Computed values

r²SCAN+rVV10 run on a shorted capacitor of wurtzite ZnO (0001) between N-ended TaN(111) electrodes, 8 cation planes thick, rock-salt TaN strained to fit the film, abrupt single-domain model (remark: not checked against measurements; an electrode reconstructed; carriers spilled into the film in r2SCAN+rVV10, so barriers and fields reflect a pinned band edge, not the interface) finished: out-of-plane polarisation at the film centre normalised to the bulk value = 102 %
r²SCAN+rVV10 run on short-circuited metal-ferroelectric-metal capacitor with (001)-oriented Pca21 Hf0.5Zr0.5O2 and CoAl(110) electrodes, 8-cation-layer film, cation-ordered, CoAl electrodes (CsCl structure) strained to the film's lattice, monodomain, sharp interfaces, polarization referenced to the cubic fluorite phase (remark: not checked against measurements; the electrode is strained by up to 6.9%) finished: out-of-plane polarisation at the film centre normalised to the bulk value = 119 %
r²SCAN+rVV10 run on zero-bias MIM junction of FE Hf0.5Zr0.5O2(001) (Pca2_1) with W(110) on both sides, 8 cation planes thick, ordered alloy, bcc W strained to fit the film, abrupt single-domain model, polarization counted from cubic fluorite, with Ti in place of all the outermost cations at its top interface, polarized toward the top interface (remark: not checked against measurements) finished: out-of-plane polarisation at the film centre normalised to the bulk value = 109 %
r²SCAN+rVV10 run on a shorted capacitor of wurtzite Al0.67Sc0.33N (0001) between Al-ended RuAl(001) electrodes, 8 cation planes thick, ordered alloy with zigzag chains of the rarer cation, CsCl-type RuAl strained to fit the film, abrupt single-domain model (remark: not checked against measurements; the electrode is strained by up to 5.5%) finished: out-of-plane polarisation at the film centre normalised to the bulk value = 100 %
r²SCAN+rVV10 run on Pd(111)/wz-Al0.67Sc0.33N(0001)/Pd(111) heterostructure under short-circuit conditions, 8 cation layers thick, ordered alloy with minority cations in zigzag chains, fcc Pd strained to match the film, abrupt interfaces, single domain (remark: not checked against measurements) finished: out-of-plane polarisation at the film centre normalised to the bulk value = 98 %
r²SCAN+rVV10 run on a shorted capacitor of wurtzite Al0.75Sc0.25N (0001) between Ti-ended TiB2(0001) electrodes, 8 cation planes thick, ordered alloy with zigzag chains of the rarer cation, AlB2-type TiB2 strained to fit the film, abrupt single-domain model (remark: not checked against measurements; the electrode is strained by up to 6.8%) finished: out-of-plane polarisation at the film centre normalised to the bulk value = 102 %
r²SCAN+rVV10 run on short-circuited TiC(111)/Al0.67Sc0.33N(0001)/TiC(111) capacitor with a wurtzite film and C-terminated electrodes, 8 cation monolayers, zigzag-chain minority-cation order, rs-TiC epitaxially strained to the film, single-domain state (remark: not checked against measurements; the electrode is strained by up to 7.1%; an electrode reconstructed; an interface reacted; a band edge is near the Fermi level in r2SCAN+rVV10, so carriers may spill into the film) finished: out-of-plane polarisation at the film centre normalised to the bulk value = 91 %
r²SCAN+rVV10 run on zero-bias MIM junction of FE HfO2(001) (Pca2_1) with Au(111) on both sides, 8 cation layers thick, fcc Au strained to match the film, abrupt interfaces, single domain, polarization referenced to cubic fluorite (remark: not checked against measurements; an electrode reconstructed) finished: out-of-plane polarisation at the film centre normalised to the bulk value = 102 %
r²SCAN+rVV10 run on (001)-oriented SrRuO3/P4mm-PbTiO3/SrRuO3 heterostructure with SrO-terminated electrodes under short-circuit boundary conditions, 25 cation planes with TiO2 outermost, SrRuO3 (Pm-3m perovskite) strained to the film's in-plane cell, sharp-interface monodomain model (remark: not checked against measurements; carriers spilled into the film in r2SCAN+rVV10, so barriers and fields reflect a pinned band edge, not the interface) finished: out-of-plane polarisation at the film centre normalised to the bulk value = 68 %
r²SCAN+rVV10 run on Pt(111)/wz-Al0.67Sc0.33N(0001)/Pt(111) heterostructure under short-circuit conditions, 12 cation layers thick, ordered alloy with minority cations in zigzag chains, fcc Pt strained to match the film, abrupt interfaces, single domain (remark: not checked against measurements) finished: out-of-plane polarisation at the film centre normalised to the bulk value = 101 %
r²SCAN+rVV10 run on short-circuited TiN(111)/Al0.67Sc0.33N(0001)/TiN(111) capacitor with a wurtzite film and Ti-terminated electrodes, 8 cation planes thick, ordered alloy with zigzag chains of the rarer cation, at -2% biaxial strain, rock-salt TiN strained to fit the film, abrupt single-domain model (remark: not checked against measurements; the electrode is strained by up to 7.5%) finished: out-of-plane polarisation at the film centre normalised to the bulk value = 104 %
r²SCAN+rVV10 run on zero-bias MIM junction of FE Hf0.5Zr0.5O2(001) (Pca2_1) with Ir(111) on both sides, single-domain ordered-alloy film of 8 cation layers, abrupt interfaces, fcc-Ir coherently strained to the film, cubic fluorite as the polarization reference (remark: not checked against measurements; the electrode is strained by up to 6.7%) finished: out-of-plane polarisation at the film centre normalised to the bulk value = 106 %
r²SCAN+rVV10 run on (001)-oriented ferroelectric BaTiO3 film (P4mm) sandwiched between short-circuited iridium-terminated IrAl(001) electrodes, 16 cation planes thick, ending in TiO2 below and BaO above, CsCl-type IrAl strained to fit the film, abrupt single-domain model, polarized toward the top interface (remark: not checked against measurements; the electrode is strained by up to 6.2%) finished: out-of-plane polarisation at the film centre normalised to the bulk value = 110 %
r²SCAN+rVV10 run on t-BaTiO3(001) (space group P4mm) between VN(001) electrodes in short circuit, 17 cation planes thick, ending in TiO2, rock-salt VN strained to fit the film, abrupt single-domain model (remark: not checked against measurements; carriers spilled into the film in r2SCAN+rVV10, so barriers and fields reflect a pinned band edge, not the interface) finished: out-of-plane polarisation at the film centre normalised to the bulk value = 93 %
r²SCAN+rVV10 run on (001)-oriented SrRuO3/P4mm-PbZr0.5Ti0.5O3/SrRuO3 heterostructure with RuO2-terminated electrodes under short-circuit boundary conditions, 17 cation planes thick, ending in PbO, ordered alloy, cubic perovskite SrRuO3 strained to fit the film, abrupt single-domain model (remark: not checked against measurements) finished: out-of-plane polarisation at the film centre normalised to the bulk value = 90 %
r²SCAN+rVV10 run on a shorted capacitor of wurtzite AlN (0001) between B-ended TiB2(0001) electrodes, 8 cation planes thick, AlB2-type TiB2 strained to fit the film, abrupt single-domain model (remark: not checked against measurements) finished: out-of-plane polarisation at the film centre normalised to the bulk value = 102 %
r²SCAN+rVV10 run on zero-bias MIM junction of FE Hf0.5Zr0.5O2(001) (Pca2_1) with Mo(110) on both sides, 8 cation planes thick, ordered alloy, bcc Mo strained to fit the film, abrupt single-domain model, polarization counted from cubic fluorite, with 1/2 O removed for each outermost cation at its top interface, polarized away from the top interface (remark: not checked against measurements) finished: out-of-plane polarisation at the film centre normalised to the bulk value = 101 %
r²SCAN+rVV10 run on a shorted capacitor of tetragonal (P4mm) PbTiO3 (001) between VO2-ended SrVO3(001) electrodes, 17 cation planes thick, ending in PbO, cubic perovskite SrVO3 strained to fit the film, abrupt single-domain model (remark: not checked against measurements; carriers spilled into the film in r2SCAN+rVV10, so barriers and fields reflect a pinned band edge, not the interface) finished: out-of-plane polarisation at the film centre normalised to the bulk value = 80 %
r²SCAN+rVV10 run on t-BaTiO3(001) (space group P4mm) between TiN(001) electrodes in short circuit, 16 cation planes thick, ending in TiO2 below and BaO above, rock-salt TiN strained to fit the film, abrupt single-domain model, polarized toward the top interface (remark: not checked against measurements; the electrode is strained by up to 6.1%; carriers spilled into the film in r2SCAN+rVV10, so barriers and fields reflect a pinned band edge, not the interface) finished: out-of-plane polarisation at the film centre normalised to the bulk value = 85 %
r²SCAN+rVV10 run on a shorted capacitor of polar (Pca21) HfO2 (001) between Ni-ended NiSi2(001) electrodes, 8 cation planes thick, fluorite-type NiSi2 strained to fit the film, abrupt single-domain model, polarization counted from cubic fluorite (remark: not checked against measurements; the electrode is strained by up to 6.7%) finished: out-of-plane polarisation at the film centre normalised to the bulk value = 107 %
r²SCAN+rVV10 run on a shorted capacitor of polar (Pca21) HfO2 (111) between N-ended WN(0001) electrodes, 6 cation planes thick, NiAs-type WN strained to fit the film, abrupt single-domain model, polarization counted from cubic fluorite (remark: not checked against measurements; the electrode is strained by up to 5.0%; an electrode reconstructed) finished: out-of-plane polarisation at the film centre normalised to the bulk value = 122 %
r²SCAN+rVV10 run on orthorhombic (Pca2_1) Hf0.5Zr0.5O2(001) ferroelectric capacitor with Ti-terminated TiN(111) electrodes at zero bias, d = 8 cation planes, ordered cation sublattice, B1-phase TiN strained to be commensurate with the film, one domain, abrupt junctions, P referred to the cubic fluorite parent phase (remark: not checked against measurements; the film became distorted at an interface) finished: out-of-plane polarisation at the film centre normalised to the bulk value = 90 %
r²SCAN+rVV10 run on (001)-oriented SrMoO3/P4mm-BaTiO3/SrMoO3 heterostructure with SrO-terminated electrodes under short-circuit boundary conditions, 17 cation planes with TiO2 outermost, SrMoO3 (Pm-3m perovskite) strained to the film's in-plane cell, sharp-interface monodomain model (remark: not checked against measurements; carriers spilled into the film in r2SCAN+rVV10, so barriers and fields reflect a pinned band edge, not the interface) finished: out-of-plane polarisation at the film centre normalised to the bulk value = 74 %
r²SCAN+rVV10 run on a shorted capacitor of wurtzite GaN (0001) between Rh(111) electrodes, 8 cation planes thick, fcc Rh strained to fit the film, abrupt single-domain model (remark: not checked against measurements) finished: out-of-plane polarisation at the film centre normalised to the bulk value = 100 %
r²SCAN+rVV10 run on (001)-oriented SrRuO3/P4mm-BaTiO3/SrRuO3 heterostructure with SrO-terminated electrodes under short-circuit boundary conditions, 17 cation layers, TiO2-terminated, -1% biaxial strain, cubic perovskite SrRuO3 strained to match the film, abrupt interfaces, single domain (remark: not checked against measurements; a band edge is near the Fermi level in r2SCAN+rVV10, so carriers may spill into the film) finished: out-of-plane polarisation at the film centre normalised to the bulk value = 72 %
r²SCAN+rVV10 run on zero-bias MIM junction of FE HfO2(001) (Pca2_1) with Al(111) on both sides, 8 cation layers thick, fcc Al strained to match the film, abrupt interfaces, single domain, polarization referenced to cubic fluorite (remark: not checked against measurements; the electrode is strained by up to 7.3%) finished: out-of-plane polarisation at the film centre normalised to the bulk value = 103 %
r²SCAN+rVV10 run on tetragonal (P4mm) PbZr0.5Ti0.5O3(001) sandwiched between short-circuited Pt(001) electrodes, 17 cation planes thick, ending in (Zr,Ti)O2, ordered alloy, fcc Pt strained to fit the film, abrupt single-domain model (remark: not checked against measurements) finished: out-of-plane polarisation at the film centre normalised to the bulk value = 97 %
r²SCAN+rVV10 run on short-circuited IrAl(001)/Al0.67Sc0.33N(0001)/IrAl(001) capacitor with a wurtzite film and Al-terminated electrodes, 8-cation-layer monodomain film, minority cations ordered in zigzag chains, sharp interfaces, CsCl-structure IrAl electrodes strained to the film lattice (remark: not checked against measurements; the electrode is strained by up to 5.7%) finished: out-of-plane polarisation at the film centre normalised to the bulk value = 106 %
r²SCAN+rVV10 run on a shorted capacitor of polar (Pca21) Hf0.5Zr0.5O2 (111) between Ru(0001) electrodes, 6 cation planes thick, ordered alloy, at +2% biaxial strain, hcp Ru strained to fit the film, abrupt single-domain model, polarization counted from cubic fluorite (remark: not checked against measurements) finished: out-of-plane polarisation at the film centre normalised to the bulk value = 112 %
r²SCAN+rVV10 run on orthorhombic (Pca2_1) HfO2(001) ferroelectric capacitor with Ti-terminated TiN(111) electrodes at zero bias, film thickness 6 cation planes, misfit strain taken up by rock-salt TiN, sharp interfaces, no domain walls, P measured from cubic fluorite (remark: not checked against measurements; the film is so thin that its interfaces distort its middle) finished: out-of-plane polarisation at the film centre normalised to the bulk value = 101 %
r²SCAN+rVV10 run on short-circuited RhAl(001)/Al0.67Sc0.33N(0001)/RhAl(001) capacitor with a wurtzite film and Al-terminated electrodes, 8-cation-layer monodomain film, minority cations ordered in zigzag chains, sharp interfaces, CsCl-structure RhAl electrodes strained to the film lattice (remark: not checked against measurements; the electrode is strained by up to 5.3%) finished: out-of-plane polarisation at the film centre normalised to the bulk value = 106 %
r²SCAN+rVV10 run on Rh(001)/wz-AlN(0001)/Rh(001) heterostructure under short-circuit conditions, single-domain film of 8 cation layers, abrupt interfaces, fcc-Rh coherently strained to the film (remark: not checked against measurements) finished: out-of-plane polarisation at the film centre normalised to the bulk value = 100 %